Calculated properties

| crystal | case | theory | remark | standard deviation over atoms of the initial-state Ga 1s shift [eV] | lowest initial-state Ga 1s binding-energy shift (relative to their mean) [eV] | highest initial-state Ga 1s binding-energy shift (relative to their mean) [eV] |
|---|---|---|---|---|---|---|
| amorphous InGaZnO4 with a low mass density of 4.75 g cm⁻³ | 24 Ga atoms, melt-quench model no. 7, without defects | r²SCAN | not checked against measurements; a learned potential made the glass | 0.29 | -0.70 | 0.54 |